| compound | system | method | remark | transition-state level on the energy profile, with the gas-phase reactant as zero [eV] |
|---|---|---|---|---|
| reaction MoHCp(CO)3* → MoH(CO)3* + (Cp)* on Mo(110) precovered with 9.1 NH per nm² | 1.75 nm² cell | RPBE//rev-vdW-DF2 | the layer has a lower arrangement that the search missed; the barrier may be far too high, as the path may not begin at the reactant's lowest pose; only an estimate, as no saddle converged | 1.82 |